Calculated properties

Q: What does r2SCAN+rVV10 give for LaCu2Ag3 (P6/mmm, No. 191) (in the LaPt2Ag3 lattice)?
A: The DOS within ~0.2 eV of EF is 0.496 states/eV per atom.

Q: What does DFT (PBEsol) give for SrCa2Te2Se (C2/m, No. 12) (remark: doubtful: it relaxed to a cell whose proportions differ from the given one's by over 8%)?
A: The isotropic aggregate VP is 4.120 km s⁻¹, the polycrystalline shear wave velocity is 2.415 km s⁻¹ and the θD from elastic constants is 254.6 K.

Task: estimate the r2SCAN+rVV10 result for HfNbSe3Te (P3m1).
Answer: lattice parameter a 3.668 Å, unit-cell parameter c 12.78 Å, density 7.091 g/cc and mean nearest-neighbor separation 2.670 Å

Q: What does DFT (PBEsol) give for wurtzite CdS (P63mc, No. 186) (under uniaxial strain of +1% in the [0001] direction)?
A: The energy relative to the unstrained structure is 0.467 meV per atom and the uniaxial stress (tension positive) is 0.681 GPa.

Q: What does DFT (r2SCAN) give for Ta2V3CN4 (P3m1)?
A: The formation energy per atom is -1.08 eV atom⁻¹.

Q: What does GFN1-xTB (tight binding) give for GeSi5C5Sn (P3m1, No. 156) (at 20 GPa)?
A: The DOS within ~0.4 eV of EF is 0.091 states/eV per atom.

Task: estimate the DFT (r2SCAN) result for BaSrAg2As2 (P-3m1, No. 164) (remark: without LO-TO splitting).
Answer: ω_max(Γ) 167 cm^-1

Task: estimate the DFT (PBEsol) result for ZrNb3C2N2 (P3m1, No. 156).
Answer: bulk modulus K 282 GPa